Calculated properties

Crystal  System  Method  Remark  NQCC C_Q for ¹⁷O [MHz]
amorphous InGaZnO4 (cooled at 270 K/ps)  O atom (bonded to 4 In; 3.25 Å from the defect) at an O vacancy holding two H (charge +2; as one H on metal and a hydroxyl; the missing O was bonded to 2 In and 2 Zn; nearest metals Zn at 1.7 Å, Zn at 1.9 Å, In at 2.9 Å, In at 3.4 Å and Ga at 3.5 Å)  LAK on r²SCAN geometries  such values missed their lab check; a learned potential made the glass; includes a lasting rearrangement of the glass  -3.56